DFT (r2SCAN) run on Ti16Ge24Si8F [P1], spin-paired calculation finished: enthalpy of formation = -0.41 eV atom⁻¹
DFT (r2SCAN) run on zirconium nickel silicide ZrNiSi2 [Cmcm] finished: enthalpy of formation = -0.77 eV atom⁻¹
r²SCAN+rVV10 run on Sc2Ti2O7 [I-4] finished: enthalpy of formation = -3.57 eV atom⁻¹
DFT (r2SCAN) run on Y2Pt3Al5 intermetallic [Ibam] finished: enthalpy of formation = -1.08 eV atom⁻¹
DFT (r2SCAN) run on MoSi2-type Al2Fe finished: enthalpy of formation = -0.26 eV atom⁻¹; vs expt.: Al2Fe (P-1): formation enthalpy = -81.59 kJ/mol (298 K)
r²SCAN+rVV10 run on AuSO3Br [P-1] finished: enthalpy of formation = -0.64 eV atom⁻¹
DFT (r2SCAN) run on Li3Mg4Ga intermetallic [R-3m] finished: enthalpy of formation = -0.12 eV atom⁻¹
DFT (r2SCAN) run on Fe5Ni4 intermetallic [I4/mmm] finished: enthalpy of formation = -0.05 eV atom⁻¹
DFT (r2SCAN) run on Ca3RhGa3 intermetallic [Cmcm] finished: enthalpy of formation = -0.56 eV atom⁻¹
r²SCAN0 run on strontium calcium zirconium oxide SrCaZr7O16 [R3] finished: enthalpy of formation = -3.76 eV atom⁻¹
DFT (r2SCAN) run on yttrium iron boride YFe2B2 [I4/mmm] finished: enthalpy of formation = -0.34 eV atom⁻¹
r²SCAN+U run on zinc scandium molybdenum oxide ZnScMo3O8 [Cc] finished: enthalpy of formation = -2.28 eV atom⁻¹
r²SCANh run on zinc hafnium ruthenium oxide Zn16Hf7RuO32 [C2/m] finished: enthalpy of formation = -2.38 eV atom⁻¹
r²SCAN+rVV10 run on GeAs4Se4 [P-3m1] finished: enthalpy of formation = -0.08 eV atom⁻¹
DFT (r2SCAN) run on Sc4NiZn intermetallic [F-43m] finished: enthalpy of formation = -0.31 eV atom⁻¹
HSEsol run on mercury cadmium telluride Hg3CdTe4 [P-43m] finished: enthalpy of formation = -0.33 eV atom⁻¹
PBE0 run on potassium sodium aluminum arsenide K2NaAlAs2 [Ibam] finished: enthalpy of formation = -0.67 eV atom⁻¹
HSE06+D3 run on HfBr2F2 [P4/mmm] finished: enthalpy of formation = -2.62 eV atom⁻¹
DFT (r2SCAN) run on Cu2HgGeSe2S2 [C2] finished: enthalpy of formation = -0.34 eV atom⁻¹
r²SCAN+rVV10 run on radium silver bismuth antimonide RaAg2BiSb [P4/nmm] finished: enthalpy of formation = -0.51 eV atom⁻¹
DFT (r2SCAN) run on TbHf4N6 [Cmcm] finished: enthalpy of formation = -1.97 eV atom⁻¹
DFT (r2SCAN) run on A15 AuTa3 finished: enthalpy of formation = -0.06 eV atom⁻¹
hybrid DFT (HSE06) run on strontium copper gold oxide Sr8Cu15AuO16 [C2/m], spin-paired calculation finished: enthalpy of formation = -1.42 eV atom⁻¹
r²SCAN+U run on Sr15BeCo8Nb8O48 [P1] finished: enthalpy of formation = -2.76 eV atom⁻¹
DFT (r2SCAN) run on MgHfB4 [P6/mmm] finished: enthalpy of formation = -0.60 eV atom⁻¹
DFT (r2SCAN) run on dysprosium erbium sulfide Dy2Er3S7 [C2/m] finished: enthalpy of formation = -2.41 eV atom⁻¹
DFT (r2SCAN) run on FeAg24Sb7O32 [P1] finished: enthalpy of formation = -0.75 eV atom⁻¹
DFT (r2SCAN) run on TiTa2Mo [Immm] finished: enthalpy of formation = -0.07 eV atom⁻¹
DFT (r2SCAN) run on PrCuSi [P63/mmc] finished: enthalpy of formation = -0.66 eV atom⁻¹
r²SCANh run on BeCa7Ge16O40 [Cm] finished: enthalpy of formation = -2.25 eV atom⁻¹
HSE06+D3 run on cesium tin selenide Cs2SnSe3 [C2/m] finished: enthalpy of formation = -1.08 eV atom⁻¹
r²SCANh run on CuAsTe [Pnma] finished: enthalpy of formation = -0.09 eV atom⁻¹